Computed values

1. zinc-blende CdTe (F-43m), Pd on Cd's site: r2SCAN+rVV10 QTAIM charge of the Pd atom with the defect in the +1 charge state 0.03 e, QTAIM charge of the Pd atom with the defect in the 0 charge state -0.01 e, QTAIM charge of the Pd atom with the defect in the -1 charge state -0.11 e, QTAIM charge of the Pd atom with the defect in the -2 charge state -0.29 e
2. orthorhombic HfO2 (Pca2_1), Pd substituting for Hf (PdHf): DFT-r2SCAN (remark: this charge state isn't settled) QTAIM charge of the Pd atom with the defect in the +2 charge state 1.47 e
3. wurtzite CdS, Pd substituting for Cd (PdCd): r2SCAN+rVV10 QTAIM charge of the Pd atom with the defect in the +1 charge state 0.57 e, QTAIM charge of the Pd atom with the defect in the 0 charge state 0.50 e, QTAIM charge of the Pd atom with the defect in the -1 charge state 0.29 e
4. triclinic ordered GeSe0.75S0.25 (P-1), Pd interstitial defect (Pd_i), atomically ordered alloy: r2SCAN+rVV10 QTAIM charge of the Pd atom with the defect in the +2 charge state -0.06 e, QTAIM charge of the Pd atom with the defect in the 0 charge state -0.13 e
5. zinc-blende AlP (F-43m), Pd on Al's site: DFT-r2SCAN (remark: this charge state isn't settled) QTAIM charge of the Pd atom with the defect in the +1 charge state 0.02 e, QTAIM charge of the Pd atom with the defect in the 0 charge state -0.01 e
6. alpha-As2Te3, Pd substituting for As (PdAs), Wyckoff letter i, multiplicity 4, bonded to 6 Te, mean bond length 2.87 Å: r2SCAN+rVV10 QTAIM charge of the Pd atom with the defect in the +1 charge state -0.09 e, QTAIM charge of the Pd atom with the defect in the 0 charge state -0.08 e